DFT results

isolated neutral N–As atom pair, energetically lowest electronic state obtained
functional: scalar-relativistic r2SCAN
energy of the HOMO with the atoms 0.125 Å apart: -2.94 eV
energy of the HOMO with the atoms 0.15 Å apart: -1.84 eV
energy of the HOMO with the atoms 0.2 Å apart: -2.30 eV
energy of the HOMO with the atoms 0.25 Å apart: -2.65 eV
energy of the HOMO with the atoms 0.3 Å apart: -2.54 eV
energy of the HOMO with the atoms 0.35 Å apart: -2.89 eV

isolated neutral Si–Ta atom pair, energetically lowest electronic state obtained
functional: scalar-relativistic r2SCAN
energy of the HOMO with the atoms 2 Å apart: -5.14 eV
energy of the HOMO with the atoms 2.2 Å apart: -4.82 eV

isolated neutral B–C atom pair, energetically lowest electronic state obtained
functional: scalar-relativistic r2SCAN
energy of the HOMO with the atoms 0.25 Å apart: -3.00 eV
energy of the HOMO with the atoms 0.3 Å apart: -3.52 eV
energy of the HOMO with the atoms 0.35 Å apart: -4.06 eV
energy of the HOMO with the atoms 0.4 Å apart: -4.59 eV
energy of the HOMO with the atoms 0.45 Å apart: -5.09 eV
energy of the HOMO with the atoms 0.5 Å apart: -5.54 eV

an isolated pair of neutral Bi atoms, lowest electronic state found
functional: scalar-relativistic r2SCAN
energy of the HOMO with the atoms 0.45 Å apart: -2.99 eV
energy of the HOMO with the atoms 0.5 Å apart: -3.70 eV
energy of the HOMO with the atoms 0.6 Å apart: -3.97 eV
energy of the HOMO with the atoms 0.7 Å apart: -1.63 eV
energy of the HOMO with the atoms 0.8 Å apart: -1.23 eV
energy of the HOMO with the atoms 0.9 Å apart: -3.31 eV